DFT results

When the cesium mercury iron chloride CsHgFe$_{2}$Cl$_{8}$ (#5) is calculated with r²SCAN+U+rVV10, the E$_{form}$ is -1.18 eV atom⁻¹. When the calcium iron ruthenium boride Ca$_{2}$FeRuB$_{2}$ (#115) is calculated with r²SCAN+rVV10, the E$_{form}$ is -0.24 eV atom⁻¹. When Rb$_{2}$Zn(N$_{3}$)$_{4}$ (#29) is calculated with r2SCAN, the E$_{form}$ is 0.07 eV atom⁻¹. We ran r2SCAN on Li2IrSi3 (P63/mmc) and found that its E$_{form}$ is -0.51 eV atom⁻¹.